Computed values

Task: estimate the DFT (r2SCAN) result for O substituting for H (12-fold site) in trigonal Ba2H3Br (P-3m1) (16.7% O-doped).
Answer: total spin moment ms of the cell 0.959 Bohr magnetons and maximum spin magnetic moment on a single atom 0.541 Bohr magnetons

Task: estimate the r2SCAN+D3(BJ) result for a neutral O vacancy in Sr3InO (Pmma) (30-atom cell).
Answer: density of states within about 0.4 eV of the Fermi energy 0.581 states/eV per atom

Task: estimate the PET-MAD-S 1.6 (machine-learned potential) result for monoclinic PtPdTe2Se2 (P2_1/c).
Answer: lowest optical phonon frequency at Γ (imaginary shown as negative) 35.94 1/cm

Q: What does hybrid DFT (HSE06) give for the (10-10) surface of Ti2CuAl3 (P63/mmc) (8.9 Å film)?
A: The density of states within about 0.2 eV of the Fermi energy is 0.348 states/eV per atom, the spin polarization ratio near the Fermi energy is -19.91 % and the maximum spin magnetic moment on a single atom is 1.185 Bohr magnetons.